transition-state theory on rev-vdW-DF2//r2SCAN+rVV10 predicts that MoO2Cl2 adsorbed on a full inhibitor layer of acetylacetone (enol) (bound by Hacac + NH2* → C5H7O2* + NH3; 3.4 per nm²), less one molecule per cell, on amorphous Si3N4 film surface with NH2 and NH site densities of 4.3 and 4.3 nm⁻², respectively (1.16 nm² cell) (remark: not checked against measurements; one patch of a glass that a learned potential made; the slab has a lower form; with estimated vibrations) has a k_B T² d ln k_des/dT for molecular desorption at 400 °C of 0.82 eV, a log10(k_des/s⁻¹) for molecular desorption at 250 °C of 10.5 and a log10(k_des/s⁻¹) for molecular desorption at 400 °C of 12.3.

one-shot HSE06 on r2SCAN+rVV10 orbitals and geometries gives a free-standing (100) film of 6 cation layers cut from α-PbO2-type (Pbcn) TiO2 (indexed on a 4.5 × 5.5 × 4.9 Å cell, bare) (remark: not checked against measurements) an E_surf (mean of both faces) of 1.28 J/m^2.

r2SCAN+rVV10//rev-vdW-DF2 predicts that the reaction SiH3N(CH3)2* → SiH2N(CH3)2* + H* on Ni-terminated δ-Ni2Si(100) (axes b < a < c) precovered with 1.3 iPr-amd per nm² (1.57 nm² cell, iPr-amd: N,N'-diisopropylacetamidinate) (remark: the same calculation in rev-vdW-DF2 missed its lab check on clean surfaces' barriers; the surface itself rearranges; the layer rearranges into a higher form than its reference, and a lower one may exist) has a transition-state energy relative to the adsorbed reactant of 0.16 eV.

HSE06 gives CsCl-type TiRh (r2SCAN structure) (remark: the lattice has imaginary phonons at 295 K in one or more functionals) a product of bulk resistivity and electron mean free path, ρ₀λ, for constant mean free path of 5.61 ×10⁻¹⁶ Ω m².

r2SCAN predicts that a Zn atom (neighbours O at 1.84, 1.87 and 1.91 Å; nearest metal Zn at 3.02 Å; 3.52 Å from the defect) at interstitial H (charge +1; as a hydroxyl; nearest metals Zn at 2.3 Å, Zn at 2.5 Å, In at 2.6 Å, Zn at 2.9 Å and In at 2.9 Å) in amorphous In-Zn-O with In:Zn = 1:1 (remark: not checked against measurements; a learned potential made the glass; without the cell's charged background, about 0.2 eV higher per unit of positive charge; with the core hole its sign may differ) has an initial-state Zn 1s binding energy relative to the average for zinc in the defect-free film of 0.72 eV and a Zn 1s BE shift (initial state only, same atom, defective minus pristine) of 0.38 eV.

r2SCAN+rVV10 predicts that NiCp2 adsorbed on hydroxylated monoclinic ZrO2(-111), with 4.5 bridging OH per nm² (coverage 0.75 per nm², intact) (remark: not checked against measurements) has an adsorption energy (negative if bound) of -0.89 eV.

r2SCAN+rVV10 predicts that the reaction Al* + 3 F* + HCl(g) → Al vacancy + AlF2Cl(g) + HF(g) at a top Al atom (originally bonded to 3 O and 3 F) on surface-fluorinated α-Al2O3(0001), 15.3 F nm⁻² (1.37 nm² cell) (remark: this method missed its lab check on which materials etch) has an energy of the overall reaction per atom removed of 5.07 eV.

optB88-vdW//rev-vdW-DF2 gives Ir(111) with adsorbed cyclo-C(CH3)N(CH3)SiN(CH3) (remark: the same calculation in rev-vdW-DF2 missed its lab check) a formation energy referenced to gas-phase CH4, NH3, SiH4 and H2 of 1.58 eV.

HSE06 on r2SCAN geometries gives a Zn atom (bonded to 4 O; 3.17 Å from the defect) at interstitial H (charge -1; as H on metal; nearest metals Zn at 1.6 Å, Zn at 1.6 Å, In at 2.7 Å, Zn at 3.1 Å and Zn at 3.2 Å) in amorphous 1:3:6 indium-gallium-zinc oxide (remark: such values missed their lab check; a learned potential made the glass; usually not the lowest form at this charge; includes a lasting rearrangement of the glass) a zinc-67 quadrupolar coupling C_Q of 19.5 MHz.

detailed balance with unit sticking on optB88-vdW//rev-vdW-DF2 predicts that Si2H6 adsorbed on W(110) (remark: the same calculation in rev-vdW-DF2 missed its lab check on binding energies; an adsorbate has partly split) has a log10 of the rate constant for desorption in s⁻¹ at 200 °C of -28.3, a log10 of the rate constant for desorption in s⁻¹ at 300 °C of -20.2 and a log10 of the rate constant for desorption in s⁻¹ at 400 °C of -14.6.

HSE06 gives a carbon-for-beryllium substitution in wurtzite beryllium monoxide (charge +2) a carbon–oxygen distance for the 4 closest oxygen neighbors of 1.42 Å and a force constant k of the C–O stretch (4 nearest O atoms) of 10.9 eV/Å².

ωB97X-D3(BJ) predicts that gaseous CBr (name: bromomethylidyne radical) has a stockholder (Hirshfeld) charge on C of -0.09 e, a stockholder (Hirshfeld) charge on Br of 0.09 e, a Hirshfeld ρ_s(C) of 0.83 and a Hirshfeld ρ_s(Br) of 0.17.